Computed values

* defect complex of an oxygen vacancy and an added nitrogen atom near the a-HfO2/a-In2O3 heterointerface, 6.5 Å into the amorphous In2O3 from interface 1: HISS (remark: one site in one model; a lower structure may be missing; the defect moves or rebonds away from this site; includes a wider rearrangement of the stack; an unsure charge correction; its depth differs with its charge; not checked against measurements) ΔE_pass relative to N2 molecules, E_F at mid-gap of a-In2O3 (negative = exothermic) -4.59 eV, E_reaction (passivation by NH3, −3/2 H2) at E_F = E_midgap of a-In2O3, negative for exothermic -3.36 eV